Relaxed structures from a DFT study of Cu on Al's site at the Al core of the 90° Shockley partial in AlAs (F-43m)

They can include metastable forms and reference structures, such as a clean host or a free molecule. Learned potentials proposed many of the starting structures, and made any amorphous part.

The defect in the dipole's cell (Al287As288Cu, charge -2), relaxed in r2SCAN:
576
Lattice="19.6482 -19.728 0.0167 22.0094 19.728 -0.0284 0 0 16.0645" pbc="T T T"
Al 22.744 -16.023 0.02
As 22.638 -13.561 0.013
Al 18.004 -12.74 0.012
Al 24.925 -12.693 0.006
As 10.983 -10.288 0.018
As 17.978 -10.277 0.01
As 24.9 -10.246 0.006
Al 20.301 -9.453 0.009
As 20.339 -6.993 0.009
As 27.23 -6.993 0.01
Al 15.714 -6.155 0.002
Al 22.658 -6.159 0.007
Al 29.538 -6.196 0.024
Al 8.635 -6.108 0.014
As 15.835 -3.699 0.001
As 22.777 -3.702 0.01
As 29.59 -3.749 0.03
As 8.572 -3.636 0.019
Al 3.834 -2.863 0.012
Al 18.192 -2.878 0.004
Al 25.098 -2.858 -0.002
As 18.513 -0.433 -0.003
As 25.412 -0.411 0.006
Al 1.131 0.417 0.014
Al 20.844 0.412 -0.003
As 28.181 2.833 0.008
As 35.476 2.832 0.006
As 7.66 2.897 0.001
As 21.165 2.864 -0.002
Al 23.503 3.702 0
As 30.635 6.08 0.022
As 16.714 6.151 -0.004
As 23.624 6.167 0.001
Al 32.971 6.942 -0.009
Al 19.016 6.974 -0.006
Al 25.958 6.987 0.006
As 12.155 9.444 -0.015
As 19.057 9.434 -0.003
As 26.001 9.457 -0.001
Al 14.461 10.231 0.016
Al 21.358 10.272 -0.009
Al 28.332 10.282 0.005
As 14.435 12.672 0.049
As 21.328 12.735 -0.017
As 28.32 12.757 -0.008
Al 16.725 13.49 -0.013
Al 23.636 13.565 -0.016
Al 18.895 16.827 -0.024
As 3.476 -0.415 0.081
Al 8.117 0.45 0.094
Al 30.588 3.576 0.057
Al 31.904 -3.026 0.183
Cu 14.053 0.63 0.165
As 32.412 -0.617 0.653
Al 11.832 0.688 1.554
As 34.728 -0.614 1.73
As 12.246 -3.624 1.885
As 16.988 -16.846 2.009
Al 19.298 -16.018 2.019
As 19.178 -13.56 2.018
As 26.07 -13.516 1.999
Al 14.469 -12.777 2.017
Al 21.488 -12.737 2.019
As 14.472 -10.292 2.015
As 21.453 -10.279 2.016
As 28.339 -10.268 2.003
Al 16.809 -9.459 2.019
Al 30.655 -9.51 2.011
Al 9.821 -9.419 2.029
Al 23.76 -9.443 2.017
As 30.645 -7.083 2.015
As 16.852 -6.99 2.023
As 23.789 -6.989 2.015
As 9.835 -6.925 2.025
Al 19.19 -6.168 2.018
Al 26.099 -6.172 2.013
Al 12.186 -6.1 1.964
As 5.058 -3.664 2.026
As 19.315 -3.707 2.024
As 26.186 -3.716 2.01
Al 35.147 -3.035 1.99
Al 14.66 -2.854 1.991
Al 21.653 -2.868 2.015
Al 28.497 -2.915 2.021
As 28.757 -0.456 1.954
As 14.976 -0.431 2.023
As 21.94 -0.415 2.018
Al 17.337 0.401 1.968
Al 24.28 0.433 1.992
Al 39.37 0.431 1.977
As 4.244 2.871 2.006
As 17.693 2.85 1.984
As 24.655 2.88 2.013
As 10.99 2.966 1.956
Al 34.18 3.569 2.001
Al 20.014 3.683 1.997
Al 27.032 3.68 2.013
Al 6.501 3.767 1.98
Al 13.25 3.844 1.984
As 20.154 6.147 2.003
As 34.137 6.072 1.996
As 27.121 6.153 2.017
As 13.289 6.27 2.017
Al 29.475 6.942 2.031
Al 8.718 7.023 1.966
Al 15.606 6.99 2.007
Al 22.468 6.988 2.005
As 15.617 9.431 2.018
As 29.508 9.435 2.013
As 22.517 9.454 2.002
Al 17.912 10.251 2.007
Al 24.836 10.288 2.004
As 17.879 12.702 2.002
As 24.82 12.755 1.996
Al 20.166 13.544 1.994
Al 27.143 13.596 2.001
As 20.06 16.001 1.979
Al 22.345 16.846 1.981
As 22.037 19.302 1.993
Al 32.94 -6.304 2.101
Al 7.388 -2.786 2.06
Al 4.693 0.428 2.054
As 31.742 2.763 2.117
As 32.895 -3.876 2.218
As 7.094 -0.33 2.18
Al 31.019 0.386 2.395
As 11.808 -0.409 3.783
Al 35.752 0.406 3.828
Al 11.196 -2.794 3.946
As 38.145 -0.424 3.906
Al 27.683 0.406 3.939
As 20.454 -16.854 4.026
Al 22.753 -16.025 4.034
As 15.677 -13.575 4.02
As 22.634 -13.568 4.027
Al 18.003 -12.748 4.024
Al 24.93 -12.736 4.024
As 10.986 -10.286 4.032
As 17.98 -10.286 4.022
As 24.886 -10.287 4.023
Al 20.302 -9.459 4.023
Al 27.189 -9.484 4.015
Al 13.314 -9.421 4.018
As 20.343 -6.999 4.021
As 27.185 -7.049 4.021
As 13.338 -6.932 4.004
Al 29.502 -6.329 4.023
Al 22.66 -6.161 4.021
Al 15.697 -6.138 4.031
Al 8.685 -6.023 4.038
As 29.482 -3.915 4.011
As 36.295 -3.773 4.016
As 15.786 -3.672 4.039
As 22.779 -3.704 4.019
As 8.715 -3.504 4.05
Al 3.814 -2.873 4.025
Al 18.161 -2.864 4.024
Al 25.099 -2.874 4.015
As 3.488 -0.418 4.019
As 18.437 -0.409 4.026
As 25.368 -0.418 4.006
Al 1.161 0.422 4.004
Al 20.807 0.417 4.022
As 28.19 2.839 4.041
As 14.311 2.871 3.982
As 21.159 2.868 4.008
As 35.453 2.851 3.984
As 7.566 3.021 4.017
Al 16.611 3.679 4.01
Al 23.498 3.707 4.012
Al 37.794 3.69 3.978
Al 9.866 3.795 3.991
As 16.717 6.138 4.015
As 9.856 6.238 3.972
As 23.627 6.174 4.014
Al 32.98 6.947 4.01
Al 12.151 7.037 4.022
Al 19.02 6.965 4.015
Al 25.961 6.999 4.017
As 19.056 9.422 4.011
As 12.147 9.468 4.023
As 26.014 9.474 4.012
Al 14.469 10.205 4.035
Al 21.357 10.264 4.012
Al 28.349 10.312 4.013
As 21.326 12.725 4.002
As 28.36 12.802 4.006
Al 16.728 13.501 4.013
Al 23.631 13.556 4.002
As 23.52 16.016 3.991
Al 18.892 16.849 3.97
Al 14.09 0.398 4.119
Al 30.61 3.611 4.118
As 30.636 6.101 4.064
As 14.457 12.636 4.064
Al 31.703 -3.05 4.216
Al 8.046 0.623 4.302
As 31.174 -0.631 4.723
Al 10.348 0.625 5.432
As 28.892 -0.609 5.813
As 34.848 -0.483 5.862
Al 39.316 0.414 5.933
As 16.961 -16.859 6.019
Al 19.28 -16.033 6.032
As 19.167 -13.572 6.035
As 26.061 -13.519 6.049
Al 14.51 -12.738 6.031
Al 21.48 -12.747 6.037
As 14.493 -10.265 6.022
As 21.446 -10.287 6.034
As 28.337 -10.267 6.026
Al 16.828 -9.451 6.031
Al 23.752 -9.453 6.029
Al 9.826 -9.415 6.04
As 16.871 -6.989 6.025
As 23.777 -7 6.032
As 9.841 -6.921 6.042
Al 19.205 -6.163 6.027
Al 26.089 -6.201 6.032
Al 12.191 -6.078 6.031
As 26.159 -3.751 6.032
As 5.016 -3.706 6.029
As 19.333 -3.703 6.019
As 12.249 -3.589 6.039
Al 28.475 -3.029 6.016
Al 21.673 -2.864 6.03
Al 35.134 -2.946 6.004
Al 7.326 -2.816 6.042
As 21.982 -0.412 6.012
Al 24.317 0.437 6.023
As 4.219 2.874 6.037
As 10.983 2.949 5.968
As 17.732 2.858 6.025
As 24.652 2.887 6.024
Al 13.269 3.744 5.998
Al 20.046 3.689 6.026
Al 27.015 3.697 6.026
Al 34.271 3.681 6.031
Al 6.487 3.761 6.049
As 13.285 6.193 6.012
As 20.164 6.153 6.026
As 27.118 6.166 6.029
As 34.193 6.152 6.016
Al 8.713 7.018 5.992
Al 15.596 6.965 6.025
Al 22.477 6.986 6.026
Al 29.464 6.98 6.047
As 15.616 9.406 6.035
As 22.516 9.45 6.022
As 29.504 9.461 6.027
Al 17.912 10.237 6.018
Al 24.834 10.274 6.022
As 17.886 12.686 6.01
As 24.804 12.737 6.013
Al 20.166 13.553 6.005
Al 27.124 13.565 6.011
As 20.054 16.015 5.983
Al 22.341 16.856 5.994
As 22.03 19.316 5.975
Al 30.647 -9.486 6.05
As 30.64 -7.053 6.056
Al 32.95 -6.304 6.079
As 32.919 -3.871 6.134
Al 14.665 -2.81 6.074
As 6.758 -0.416 6.129
Al 4.488 0.412 6.081
Al 17.364 0.41 6.086
As 31.938 2.827 6.127
As 14.993 -0.364 6.235
Al 32.615 0.436 6.366
As 10.225 -0.412 7.709
Al 35.965 0.379 7.853
As 20.432 -16.858 8.047
As 15.68 -13.571 8.043
As 22.631 -13.562 8.048
Al 18.006 -12.746 8.047
Al 24.919 -12.695 8.043
As 17.983 -10.281 8.043
As 24.897 -10.246 8.041
Al 20.305 -9.452 8.043
Al 13.325 -9.441 8.035
Al 27.206 -9.437 8.032
As 13.372 -6.966 8.015
As 20.347 -6.989 8.04
As 27.23 -6.987 8.043
Al 15.724 -6.16 8.038
Al 22.667 -6.153 8.043
As 36.293 -3.798 7.994
As 15.858 -3.704 8.034
As 22.8 -3.69 8.039
Al 3.821 -2.865 8.047
Al 18.219 -2.876 8.04
Al 25.131 -2.857 8.046
Al 10.843 -2.795 7.952
As 18.592 -0.434 8.026
As 25.545 -0.41 7.968
As 38.285 -0.435 7.973
Al 20.912 0.416 8.037
Al 27.942 0.415 7.979
As 35.471 2.82 8.022
As 7.627 2.877 8.026
As 21.189 2.872 8.036
As 28.23 2.863 8.008
As 14.4 3.021 8.026
Al 23.521 3.706 8.043
Al 37.793 3.69 8.016
Al 9.876 3.781 7.973
Al 16.686 3.757 8.038
As 30.642 6.124 8.046
As 9.848 6.223 7.995
As 16.751 6.198 8.039
As 23.631 6.168 8.038
Al 12.154 7 8.021
Al 19.047 7.004 8.035
Al 25.964 6.98 8.045
Al 32.985 6.96 8.029
As 12.148 9.438 8.031
As 25.999 9.448 8.034
As 19.066 9.456 8.035
Al 14.464 10.2 8.041
Al 21.366 10.285 8.028
Al 28.327 10.272 8.042
As 21.327 12.744 8.02
As 28.302 12.739 8.027
Al 16.727 13.485 8.01
Al 23.633 13.568 8.02
As 23.52 16.027 8.009
Al 18.894 16.829 7.995
Al 22.729 -16.024 8.055
As 10.989 -10.275 8.052
Al 29.542 -6.195 8.061
Al 8.614 -6.134 8.054
As 8.524 -3.676 8.059
As 29.604 -3.737 8.058
As 3.451 -0.418 8.123
Al 1.109 0.413 8.058
Al 7.938 0.401 8.097
Al 30.629 3.639 8.091
As 14.449 12.632 8.06
Al 31.933 -3.026 8.194
Al 13.972 0.624 8.306
As 32.483 -0.62 8.583
Al 11.654 0.615 9.413
As 34.783 -0.625 9.731
As 12.268 -3.585 9.899
As 16.974 -16.855 10.048
As 26.064 -13.523 10.034
As 14.478 -10.292 10.048
As 28.33 -10.257 10.037
Al 30.64 -9.488 10.049
Al 12.197 -6.07 9.991
Al 35.145 -3.051 10.014
Al 14.713 -2.822 10.022
As 22.056 -0.41 10.038
Al 24.427 0.416 10.028
Al 39.32 0.416 10.023
As 4.227 2.867 10.04
As 10.964 2.94 9.966
As 17.762 2.865 10.043
As 24.691 2.875 10.041
Al 34.171 3.562 10.034
Al 20.064 3.702 10.048
Al 6.487 3.755 10.008
Al 13.232 3.802 10.013
As 27.139 6.139 10.046
As 34.146 6.07 10.027
As 13.291 6.239 10.04
As 20.174 6.163 10.042
Al 8.705 7.034 9.996
Al 15.602 6.99 10.048
Al 22.484 6.997 10.045
As 29.514 9.44 10.049
As 22.521 9.461 10.038
Al 17.906 10.26 10.042
Al 24.839 10.288 10.04
As 17.868 12.712 10.038
As 24.815 12.754 10.031
Al 20.157 13.554 10.029
Al 27.136 13.59 10.037
As 20.044 16.011 10.015
Al 22.33 16.851 10.017
As 22.01 19.307 10.036
Al 19.286 -16.025 10.06
As 19.175 -13.565 10.055
Al 14.471 -12.779 10.052
Al 21.486 -12.737 10.057
As 21.457 -10.276 10.051
Al 16.815 -9.461 10.052
Al 9.829 -9.413 10.067
Al 23.764 -9.434 10.054
As 30.631 -7.059 10.065
As 16.866 -6.993 10.055
As 23.8 -6.978 10.051
As 9.847 -6.917 10.057
Al 32.949 -6.348 10.099
Al 19.203 -6.164 10.052
Al 26.112 -6.153 10.053
As 5.041 -3.672 10.062
As 19.347 -3.703 10.055
As 26.224 -3.696 10.056
Al 21.69 -2.858 10.053
Al 28.546 -2.891 10.082
Al 7.367 -2.796 10.1
As 15.276 -0.427 10.09
As 28.85 -0.438 10.051
Al 4.662 0.423 10.107
Al 17.547 0.402 10.058
As 31.745 2.8 10.119
Al 27.066 3.66 10.061
Al 29.486 6.949 10.075
As 15.612 9.432 10.058
As 32.921 -3.95 10.184
As 7.044 -0.346 10.243
Al 31.145 0.39 10.336
As 11.831 -0.399 11.708
Al 35.631 0.34 11.917
Al 13.315 -9.417 12.047
As 13.344 -6.925 12.027
Al 11.217 -2.764 11.969
As 38.098 -0.42 11.962
As 35.417 2.81 12.023
As 14.315 2.862 11.997
As 7.564 3.001 12.039
Al 16.61 3.681 12.041
Al 37.758 3.661 12.018
Al 9.847 3.812 11.975
As 16.718 6.143 12.05
As 23.642 6.171 12.047
As 9.851 6.253 11.993
Al 32.985 6.939 12.047
Al 12.148 7.044 12.033
Al 19.019 6.972 12.047
Al 25.976 6.994 12.049
As 19.053 9.43 12.045
As 12.145 9.476 12.045
As 26.022 9.471 12.043
Al 21.355 10.271 12.044
Al 28.355 10.312 12.05
As 21.321 12.732 12.036
As 28.367 12.803 12.038
Al 23.627 13.562 12.036
As 23.514 16.021 12.026
Al 18.873 16.866 12.01
As 20.456 -16.854 12.065
Al 22.756 -16.023 12.074
As 15.667 -13.594 12.055
As 22.64 -13.564 12.064
Al 17.993 -12.757 12.06
Al 24.937 -12.725 12.059
As 10.991 -10.29 12.066
As 17.98 -10.291 12.058
As 24.9 -10.27 12.058
Al 20.303 -9.457 12.058
Al 27.202 -9.448 12.052
As 20.352 -6.995 12.057
As 27.216 -7.003 12.061
Al 22.671 -6.15 12.06
Al 29.522 -6.21 12.072
Al 15.704 -6.135 12.057
Al 8.692 -6.016 12.067
As 29.559 -3.779 12.098
As 36.276 -3.759 12.065
As 15.811 -3.674 12.063
As 22.81 -3.693 12.06
As 8.729 -3.499 12.073
Al 3.811 -2.87 12.063
Al 18.189 -2.86 12.052
Al 25.14 -2.853 12.077
As 32.277 -0.619 12.139
As 3.497 -0.413 12.092
As 18.583 -0.421 12.096
As 25.49 -0.409 12.069
Al 1.156 0.42 12.053
Al 14.134 0.377 12.087
Al 20.914 0.414 12.059
As 28.21 2.832 12.089
As 21.192 2.872 12.055
Al 23.529 3.702 12.052
As 30.645 6.092 12.1
Al 14.465 10.22 12.072
As 14.446 12.649 12.103
Al 16.714 13.517 12.051
Al 31.841 -2.96 12.159
Al 27.875 0.359 12.182
Al 30.613 3.593 12.156
Al 8.097 0.61 12.33
Al 10.442 0.633 13.408
Al 39.299 0.406 13.967
As 10.965 2.978 13.952
Al 13.25 3.76 13.996
As 13.28 6.209 14.02
Al 8.723 7.026 14.021
As 22.517 9.448 14.049
Al 24.836 10.276 14.049
As 17.878 12.693 14.045
As 24.811 12.742 14.041
Al 20.159 13.557 14.04
Al 27.133 13.575 14.041
As 20.045 16.018 14.019
Al 22.334 16.858 14.03
As 22.021 19.316 14.017
As 16.955 -16.862 14.055
Al 19.275 -16.033 14.066
As 19.168 -13.571 14.068
As 26.074 -13.517 14.08
Al 14.492 -12.753 14.061
Al 21.482 -12.742 14.069
As 14.485 -10.276 14.052
As 21.453 -10.28 14.067
As 28.344 -10.258 14.057
Al 16.819 -9.454 14.062
Al 30.65 -9.467 14.072
Al 9.829 -9.414 14.072
Al 23.76 -9.437 14.061
As 16.865 -6.991 14.057
As 23.798 -6.982 14.067
As 30.643 -7.034 14.082
As 9.85 -6.916 14.07
Al 32.945 -6.26 14.121
Al 19.2 -6.165 14.061
Al 26.11 -6.153 14.069
Al 12.2 -6.069 14.054
As 5.035 -3.693 14.059
As 19.33 -3.708 14.058
As 26.229 -3.706 14.083
As 12.279 -3.583 14.052
Al 21.671 -2.867 14.06
Al 35.13 -2.908 14.068
Al 7.354 -2.811 14.069
Al 14.694 -2.766 14.084
Al 28.527 -2.803 14.092
As 34.871 -0.459 14.061
As 22 -0.419 14.071
As 29.112 -0.45 14.115
Al 4.564 0.419 14.135
Al 17.344 0.387 14.071
Al 24.332 0.422 14.055
As 17.705 2.844 14.058
As 4.243 2.876 14.072
As 24.664 2.879 14.064
Al 34.23 3.628 14.067
Al 20.022 3.682 14.055
Al 27.03 3.695 14.072
Al 6.511 3.762 14.075
As 20.159 6.147 14.054
As 34.18 6.115 14.053
As 27.122 6.166 14.065
Al 15.587 6.977 14.055
Al 22.474 6.982 14.053
Al 29.472 6.967 14.085
As 15.61 9.422 14.075
As 29.51 9.455 14.063
Al 17.907 10.244 14.052
As 32.91 -3.833 14.175
As 6.87 -0.398 14.218
As 14.987 -0.343 14.23
As 31.896 2.758 14.166
Al 32.447 0.314 14.322
As 10.532 -0.329 15.777
Al 27.778 0.369 15.938
As 13.365 -6.972 16.044
As 36.292 -3.797 16.044
Al 10.914 -2.78 15.981
As 38.313 -0.437 16.036
Al 36.011 0.401 15.972
As 14.238 2.96 16.04
Al 16.555 3.693 16.047
Al 37.792 3.701 16.047
Al 9.91 3.787 15.99
As 9.866 6.227 16.026
Al 12.169 7.008 16.04
As 23.531 16.026 16.036
As 20.445 -16.855 16.075
As 15.679 -13.563 16.074
Al 13.318 -9.447 16.063
Al 27.21 -9.441 16.064
